First-principles data

According to r2SCAN ΔSCF on r2SCAN+rVV10 geometries, an N atom (in C9H17HfN2; bonded to 2 C and Hf; one of 2 alike) of reacted HfCp(NMe2)3 (split into C9H17FHfN2 (with F from the slab, with no bond to the surface) and C2H6N (on Si)) on Si(100)-(2×1), with one F on each dimer atom (coverage 0.85 per nm²) (remark: not checked against measurements; other products may be lower) has a core-level N 1s binding-energy shift (relative to N bonded to 2 C and Hf in gaseous HfCp(NMe2)3, a mean over 3 such atoms) of 0.56 eV, an initial-state part of the N 1s shift (relative to N bonded to 2 C and Hf in gaseous HfCp(NMe2)3, a mean over 3 such atoms) of 1.43 eV and a final-state (screening) part of the N 1s shift (relative to N bonded to 2 C and Hf in gaseous HfCp(NMe2)3, a mean over 3 such atoms) of -0.87 eV.
According to PBEsol ΔSCF on r2SCAN geometries, the germanium–germanium complex (Ge_Al–Ge_Al) in 2H-AlN (charge 0, atom: N with 1 Ge at 1.81 Å and 3 Al at 1.85 to 2.00 Å, 1.8 Å from the defect) (remark: such values missed their lab check) has a core-level N 1s binding-energy shift (relative to the perfect crystal) of -0.64 eV.
According to HSE06 ΔSCF, an N atom (bonded to 4 Si at 1.78 to 1.96 Å; 2.1 Å from the defect's centre; 4.1 Å into the amorphous Si3N4 from the interface at the N face (000-1) of Al0.25Ga0.75N) at an N vacancy (charge +3; 4.0 Å into the amorphous Si3N4 from the interface at the N face (000-1) of Al0.25Ga0.75N) in a stack of Si3N4/Al0.25Ga0.75N (polar faces) (remark: atoms' shifts narrowly missed their lab check; one small model of the interface; includes this model's interface dipole) has a core-level N 1s binding-energy shift (relative to the mean line inside the Al0.25Ga0.75N without the defect) of 2.62 eV.
At the r2SCAN ΔSCF on r2SCAN+rVV10 geometries level, an N atom (in C9H17N2Zr; bonded to 2 C and Zr, and to Hf of the surface; one of 2 alike) of the adsorbed product of the step O-H* + ZrCp(NMe2)3 → O-Zr(C5H5)(NMe2)2* + HNMe2 on hydroxylated monoclinic HfO2(-111), with 2.3 terminal OH and 2.3 bridging OH per nm² (coverage 0.76 per nm²) (remark: not checked against measurements; the product may have lower forms) shows a core-level N 1s binding-energy shift (relative to N bonded to 2 C and Zr in gaseous ZrCp(NMe2)3, a mean over 3 such atoms) of 0.23 eV, an initial-state part of the N 1s shift (relative to N bonded to 2 C and Zr in gaseous ZrCp(NMe2)3, a mean over 3 such atoms) of 1.26 eV and a final-state (screening) part of the N 1s shift (relative to N bonded to 2 C and Zr in gaseous ZrCp(NMe2)3, a mean over 3 such atoms) of -1.03 eV.
At the HSE06 ΔSCF level, an N atom (bonded to 2 Si at 1.62 to 1.65 Å with an angle of 132°; 3.8 Å from the defect's centre; 2.6 Å into the amorphous Si3N4 from the interface) at a Si dangling bond (backed by two N and one O) with As in place of the Si (charge -2; at the interface) in a stack of SiO2/Si3N4 (remark: atoms' shifts narrowly missed their lab check; one small model of the interface) shows a core-level N 1s binding-energy shift (relative to the mean line inside the amorphous Si3N4 without the defect) of -2.89 eV.
According to r2SCAN ΔSCF on r2SCAN+rVV10 geometries, an N atom (in C2H6N; bonded to 2 C, and to C of the surface) of reacted SiMe3(NMe2) (split into C3H9Si (on O) and C3H9N (with CH3 from the slab, with no bond to the surface)) on α-cristobalite SiO2(101) with a surface OCH3 density of 4.9 nm⁻² (adsorbed at an areal density of 0.61/nm²) (remark: not checked against measurements; other products may be lower) has a core-level N 1s binding-energy shift (relative to N bonded to 2 C and Si in gaseous SiMe3(NMe2)) of 0.16 eV, an initial-state part of the N 1s shift (relative to N bonded to 2 C and Si in gaseous SiMe3(NMe2)) of 0.52 eV and a final-state (screening) part of the N 1s shift (relative to N bonded to 2 C and Si in gaseous SiMe3(NMe2)) of -0.36 eV.
At the HSE06 ΔSCF on r2SCAN+rVV10 geometries level, an N atom (in C10H31N5Ta; bonded to H, 2 C and Ta; donating an H bond to O) of reacted Ta(NMe2)5 (turned into C10H31N5Ta (with H from the slab, on O)) on amorphous Al2O3 with 7.2 OH per nm² (coverage 0.45 per nm²) (remark: not checked against measurements; one small patch, and a learned potential made the glass; the surface is metastable, as it has a lower form; other products may be lower) shows a core-level N 1s binding-energy shift (relative to N bonded to 2 C and Ta in gaseous Ta(NMe2)5, a mean over 5 such atoms) of 1.67 eV.